Simulation summary

According to PBEsol ΔSCF on r2SCAN+rVV10 geometries, an N atom (bonded to 2 C and Hf, and to Ga of the surface) of intact adsorbed HfCp(NMe2)3 on bare amorphous InGaZnO4 (coverage 0.86 per nm²) (remark: its lab check passed, but had no case like this; one small patch, and a learned potential made the glass) has a core-level N 1s binding energy (from the vacuum level of the adsorbate-free surface, calibrated to one measured line) of 404.22 eV. At the HSE06 ΔSCF on r2SCAN+rVV10 geometries level, a surface N atom (bonded to H and Si, and to Hf of the adsorbate; accepting an H bond from N; 0.1 Å above the adsorbate-free surface's top heavy atom) beside the adsorbed product of the step N-H* + HfCp(NMe2)3 → N-Hf(NMe2)3* + CpH on β-Si3N4(0001) with 6.0 NH2 and 6.0 NH per nm² (coverage 0.67 per nm²) (remark: its lab check passed, but had no case like this; the product may have lower forms) shows a core-level N 1s binding energy (from the vacuum level of the adsorbate-free surface, calibrated to one measured line) of 400.29 eV and a core-level N 1s binding-energy shift (relative to the substrate's own line) of -0.15 eV. According to HSE06 ΔSCF on r2SCAN+rVV10 geometries, a surface N atom (bonded to 3 H and Al; donating an H bond to Br, donating 2 H bonds to N; 0.1 Å below the adsorbate-free surface's top heavy atom) beside reacted HBr (split into Br (with no bond to the surface) and H (on N)) on (3NH₂ + NH₃)/AlN(0001) with one adsorbate on each top-layer Al (areal coverage of 1.00 per square nanometer) (remark: its lab check passed, but had no case like this; the slab has an unscreened polarization field; the slab's own field lowers the top's lines by roughly 0.55 eV against the substrate's; other products may be lower) has a core-level N 1s binding energy (from the vacuum level of the adsorbate-free surface, calibrated to one measured line) of 403.02 eV and a core-level N 1s binding-energy shift (relative to the substrate's own line) of 2.26 eV. According to PBEsol ΔSCF on HSE06 geometries, an added N atom (bonded to 1 O at 1.49 Å, 2 Ga at 1.97 Å and 1 In at 2.31 Å; 6.7 Å into the amorphous InGa3Zn2O8 from the interface) at an O vacancy with added N (charge +1; 6.7 Å into the amorphous InGa3Zn2O8 from the interface) in a stack of bilayer of a-HfO₂ on top of a-InGa₃Zn₂O₈ (remark: atoms' shifts narrowly missed their lab check; one small model of the interface; includes a wider rearrangement of the stack) has a core-level N 1s binding energy (from the valence band maximum of amorphous InGa3Zn2O8, calibrated to one measured line) of 397.97 eV. According to PBEsol ΔSCF on r2SCAN+rVV10 geometries, an N atom (bonded to 3 H, and to Hf of the surface; donating an H bond to O) of intact adsorbed NH3 on hydroxylated monoclinic HfO₂(1̄11) surface (2.3 terminal OH/nm², 2.3 bridging OH/nm²) (areal coverage of 0.76 per square nanometer) (remark: its lab check passed, but had no case like this) has a core-level N 1s binding energy (from the vacuum level of the adsorbate-free surface, calibrated to one measured line) of 404.99 eV. At the HSE06 ΔSCF on r2SCAN+rVV10 geometries level, an N atom (in C12H31AlN3; bonded to 2 C and Al) of reacted Al(NEt2)3 (turned into C12H31AlN3 (with H from the slab, on O)) on OH-terminated α-cristobalite SiO₂(101) bearing 4.9 single Si–OH groups per square nanometer (areal coverage of 0.61 per square nanometer) (remark: its lab check passed, but had no case like this; other products may be lower) shows a core-level N 1s binding energy (from the vacuum level of the adsorbate-free surface, calibrated to one measured line) of 402.88 eV. At the PBEsol ΔSCF on r2SCAN+rVV10 geometries level, an N atom (in NH3; bonded to 3 H, and to Ru of the surface) of reacted NH2 (turned into NH3 (with H from the slab, on Ru)) on Ru(0001), with a full layer of H in fcc hollows (coverage 0.99 per nm²) (remark: other products may be lower) shows a core-level N 1s binding energy (from the Fermi level, calibrated to one measured line) of 399.91 eV. According to HSE06 ΔSCF on r2SCAN+rVV10 geometries, an N atom (in C6H18N3Ti; bonded to 2 C and Ti; one of 3 alike) of the adsorbed product of the step Si-H* + Ti(NMe2)4 → Si-Ti(NMe2)3* + HNMe2 on Si(100)-(2×1) with the dangling bond of every dimer atom saturated by one H (areal coverage of 0.85 per square nanometer) (remark: its lab check passed, but had no case like this; the product may have lower forms) has a core-level N 1s binding energy (from the vacuum level of the adsorbate-free surface, calibrated to one measured line) of 402.97 eV.